Computed values

RPBE-D3//r²SCAN+rVV10 gives EtSH adsorbed on amorphous SiO2 with 2.1 OSiMe3 and 2.1 OH per nm² (coverage 0.69 per nm², intact) (remark: not checked against measurements; distant slab atoms move, so it may depend on the cell's size; one small patch, and a learned potential made the glass; the surface is metastable, as it has a lower form) a ΔE_ads (negative means binding) of -0.47 eV.